Computed values

formula	system	functional	remark	result
Si(110) surface with all other surface sites capped by H	reaction GeH3CH3(g) → GeH2CH3* + H* (dissociative adsorption) at two bonded surface atoms (bare Si and bare Si), 1.25 nm² simulation cell	transition-state theory on HSE06-D3(BJ)//r2SCAN+rVV10 with a CCSD(T) cluster correction	r2SCAN+rVV10 missed its lab check on barriers	log10(k/s⁻¹) from the adsorbed state at 800 °C 10.1; log10(k/s⁻¹) from the adsorbed state at 1000 °C 10.5
amorphous SiO2 with a surface OH concentration of 4.1 per nm²	reaction OH* + aniline → NHPh* + H2O (surface group's replacement), 1.45 nm² simulation cell	transition-state theory on ωB97M-V//r2SCAN+rVV10	not checked against measurements; a higher saddle may lie on the way; one patch of a glass that a learned potential made	log10(k/s⁻¹) from the adsorbed state at 100 °C -10.2; log10(k/s⁻¹) from the adsorbed state at 200 °C -5.5; log10(k/s⁻¹) from the adsorbed state at 300 °C -2.5; log10(k/s⁻¹) from the adsorbed state at 400 °C -0.3
Si(110) surface with all other surface sites capped by H	reaction Br* + H* → HBr(g) (recombinative desorption) at two bonded surface atoms (Si-Br and Ge-H), 1.25 nm² simulation cell	transition-state theory on r2SCAN+rVV10	this method missed its lab check on barriers; the products lie above the transition state	log10(k/s⁻¹) at 400 °C -4.1; log10(k/s⁻¹) at 600 °C -0.1; log10(k/s⁻¹) at 800 °C 2.5; log10(k/s⁻¹) at 1000 °C 4.3
clean Si(001)-2×1, strained by −3.0% in its plane	reaction In (adatom) + Si (top layer) → In (top layer) + Si (adatom) (an adatom's exchange into the top layer), 2.22 nm² cell	transition-state theory on RPBE//r2SCAN+rVV10	not checked against measurements	log10(k/s⁻¹) at 400 °C 2.9; log10(k/s⁻¹) at 600 °C 5.3; log10(k/s⁻¹) at 800 °C 6.8; log10(k/s⁻¹) at 1000 °C 7.8